Calculated properties

DD-PBE0 on HSE06 geometries gives the divacancy (VSi–VSi) in c-elemental silicon (charge -1, spin 1/2, about Cs symmetry, nucleus: Si with 4 Si at 2.36 to 2.40 Å, 4.32 Å from the atom with the most spin, mean of 2 alike) (remark: the ground state is unsure; may not be the lowest state of this charge; may be spin-contaminated; not the lowest state that a search found; the isotropic part lacks core polarization) an A_iso(²⁹Si) of -25.4 MHz and an A_dip(²⁹Si) (A∥ = A_iso + 2A_dip) of -3.94 MHz. HSE06 predicts that Si on C's site next to a vacancy of C in 4H-SiC (P63mc) (4H polytype, charge +1, spin 1/2, on the quasi-cubic site of C and the quasi-cubic site of C, about C1 symmetry, nucleus: Si with 3 C at 1.85 to 1.89 Å, 3.2 Å from the atom with the most spin) (remark: the isotropic part lacks core polarization) has an A_iso(²⁹Si) of -86.0 MHz and an A_dip(²⁹Si) (A∥ = A_iso + 2A_dip) of -18.5 MHz. PBEsol on HSE06 geometries gives a H interstitial next to a substitutional Al impurity at the Si site (H_i–Al_Si) in alpha-quartz silicon(IV) oxide (No. 154) (charge +1, spin 1/2, about C1 symmetry, nucleus: Si with 4 O at 1.59 to 1.67 Å, 1.67 Å from the atom with the most spin) (remark: HSE06, which gave the structure, may spread the hole too far; the isotropic part lacks core polarization) an A_iso(²⁹Si) of 17.4 MHz and an A_dip(²⁹Si) (A∥ = A_iso + 2A_dip) of -0.29 MHz. HSE06 gives interstitial Si (Si_i) in beta-trisilicon tetranitride (No. 176) (charge +3, spin 1/2, about Cs symmetry, nucleus: Si with 4 N at 1.64 to 1.81 Å and 2 Si at 2.44 to 2.46 Å, part of the defect, 2.46 Å from the atom with the most spin) (remark: the isotropic part lacks core polarization) an A_iso(²⁹Si) of -3.52 MHz and an A_dip(²⁹Si) (A∥ = A_iso + 2A_dip) of 0.23 MHz.